- FeTiB2(100) surface (Pmn2_1), film 9.1 angstroms in thickness: DFT-PBE (remark: not the ground state) E_vac − E_F 4.1 eV
- Zr3TiO8 (I-42m), neutral H interstitial, 24-atom cell: DFT-PBEsol total magnetic moment per cell 1 Bohr magnetons, largest on-site spin moment 0.347 Bohr magnetons